compound & system & method & remark & result \\
\hline
hydroxyl-covered (0001) face of alpha-Al2O3 bearing 15.3 bridged OH groups per square nanometre & surface O atom (bonded to 2 Al, and to B of the adsorbate; 0.1 Å below the adsorbate-free surface's top heavy atom; one of 2 alike) beside the adsorbed product of the step O-H* + O-BCl2* → (O)2BCl* + HCl (earlier: BCl3 binds at O-H and loses Cl as HCl), coverage 0.73 per nm² & PBEsol ΔSCF on r²SCAN+rVV10 geometries & its lab check passed, but had no case like this; the product may have lower forms & EB(O 1s) (adsorbate-free surface E_vac = 0, calibrated to one experimental line) 534.93 eV; O 1s relative binding energy (substrate line set to zero) 0.59 eV \\
otherwise clean Ge(001)-2×1, strained by +1.5% in its plane & reaction SiH2Cl* → SiH2* + Cl* (decomposition of an adsorbed fragment; the group's Cl moves to a surface Ge atom that is three or more bonds from its site, and its Si atom bonds to a surface Ge atom that is two bonds from its site) at the two atoms of one dimer (Ge-SiH2Cl and Ge-Cl), 2.64 nm² cell & r²SCAN+rVV10 & a state with two lone dangling bonds may have a lower, spin-polarized form & new Cl-Ge bond length in the product 2.20 Å; new Si-Ge bond length in the product 2.47 Å \\
amorphous Ga-Zn oxide (Ga:Zn = 1:1) & O atom (bonded to 2 Ga and 1 Zn; 3.16 Å from the defect) at interstitial H (charge -1; as a hydroxyl; nearest metals Zn at 2.4 Å, Zn at 2.5 Å, Ga at 2.6 Å, Zn at 2.7 Å and Ga at 2.9 Å) & LAK on r²SCAN geometries & such values missed their lab check; a learned potential made the glass; metals trap two of the electrons; the sign means little, as η is near 1 & NQCC C_Q for ¹⁷O -5.32 MHz \\
a single Ti adatom on bare wurtzite ZnO(10-10) & - & HSE06//r²SCAN+rVV10 & the same calculation in r2SCAN+rVV10 missed its lab check on barriers; the adatom is metastable, as it's lower once it enters or rearranges the surface; it may sink or react before it hops; the program warned about an electronic state & lowest hopping diffusion barrier 0.681 eV \\